DFT results

When a sheet of GeSb2Te4 (+3% biaxial strain in its plane) is calculated with HSE06@PBE (remark: doubtful), the ionisation energy is 5.5 eV.
When a free-standing 2D crystal of Cd<sub>2</sub>ClP is calculated with DFT (PBE) (remark: doubtful), the ionisation energy is 4.6 eV.
We ran DFT (PBEsol) on a nanosheet of Ga$_4$Te$_2$SeS (biaxially strained in plane by +2.4%) (remark: doubtful) and found that its ionisation energy is 5.5 eV.
When a free-standing 2D crystal of CdGeI<sub>4</sub> is calculated with DFT (PBEsol), the ionisation energy is 5.8 eV.
We ran PBE+D4 on a sheet of As4S3Se3 (-1% biaxial strain in its plane) (remark: doubtful) and found that its ionisation energy is 5.2 eV.
When a free-standing 2D crystal of Hf<sub>2</sub>S<sub>6</sub>Ti is calculated with PW91, the ionisation energy is 6.1 eV.
We ran DFT (PBE) on a free-standing 2D crystal of In<sub>2</sub>SSe (biaxially strained in plane by +1.5%) (remark: doubtful) and found that its ionisation energy is 6.2 eV.
When a sheet of WTeSe is calculated with DFT (PBEsol), the ionisation energy is 4.9 eV.
When a free-standing 2D crystal of Mo<sub>3</sub>S<sub>5</sub>Te (biaxially strained in plane by +2%) is calculated with vdW-DF2 (remark: doubtful), the ionisation energy is 5.4 eV.
When a free-standing 2D crystal of Sb<sub>2</sub>SeTe<sub>2</sub> is calculated with DFT (PBEsol) (remark: doubtful), the ionisation energy is 5.5 eV.
We ran HSE06@PBE on a free-standing 2D crystal of GeSe and found that its ionisation energy is 4.4 eV.
We ran DFT (PBEsol) on a free-standing 2D crystal of GaTe and found that its ionisation energy is 5.4 eV.